Calculated properties

compound  system  method  remark  core-level Te 3d binding-energy shift (relative to the perfect crystal) [eV]
zinc-blende CdTe  chlorine incorporated on the tellurium sublattice (ClTe), charge +1, atom: Te with 4 Cd at 2.80 to 2.87 Å, 4.6 Å from the defect  HSE06 ΔSCF on r2SCAN geometries  such values missed their lab check, which had only other elements  0.31